- Ba3HfTi2O9 (Amm2): r2SCAN meta-GGA longest Hf bond length in the first coordination shell 2.102 Å
- rhombohedral ZnSnO3 (zinc tin oxide) (R32): DFT (PBEsol) cell volume per atom 11 Å^3/atom
- trigonal Ta2WSiC4 (P3m1), +2.25% biaxial strain in the (0001) plane: r2SCAN meta-GGA near-Fermi-level density of states (DOS, window half-width ≈ 0.2 eV) 0.491 states/eV per atom, E_strain 12.83 meV atom⁻¹, mean in-plane normal stress in the tension-positive convention 6.560 GPa
- CuAu-ordered Ga2PAs (P-4m2), +2% biaxial strain in the (001) plane: DFT (PBEsol) (remark: without LO-TO splitting) ω_max(Γ) 333 cm^-1
- Sc4SbTe3S (Cm): DFT (PBEsol) near-Fermi-level density of states (DOS, window half-width ≈ 0.2 eV) 0.291 states/eV per atom
- rhombohedral ScSiO (R-3m): GW (G0W0@r2SCAN) calculated band gap 1.0 eV
- cubic KMnCl3 (potassium manganese chloride) (Pm-3m), -1% biaxial strain in the (111) plane: r2SCAN meta-GGA largest local magnetic moment (spin contribution) 4.472 μB, E_strain 1.008 meV atom⁻¹, mean in-plane normal stress in the tension-positive convention -0.657 GPa [experimental value: unstrained KMnCl3 (β, Pnma): ordered moment 3.78 μB (for Mn, spiral magnetic structure)]
- orthorhombic UAs2 (uranium arsenide) (Pnma), +3.6% biaxial strain in the (100) plane: r2SCAN meta-GGA near-Fermi-level density of states (DOS, window half-width ≈ 0.4 eV) 0.742 states/eV per atom, spin polarization near the Fermi level 82.32 %, largest local magnetic moment (spin contribution) 2.065 μB [experimental value: unstrained UAs2 (P4/nmm): ordered moment 1.6 μB (for U, 4.2 K)]
- orthorhombic Nb2TaIrO8 (niobium tantalum iridium oxide) (Imm2): PET-OMat-S (machine-learned potential) bulk modulus 230 GPa
- tetragonal Y2CoPdC (yttrium cobalt palladium carbide) (P4/mmm), +1% biaxial strain in the (001) plane: HSE06 hybrid DFT calculated band gap 0.0 eV
- orthorhombic BrI (Cmcm), -3% biaxial strain in the (001) plane: revPBE0 calculated band gap 2.9 eV
- cubic Ta-Rh-Ni compound TaRhNi4 (F-43m), +2% biaxial strain in the (111) plane, other dimensions held: HSE06 hybrid DFT calculated band gap 0.0 eV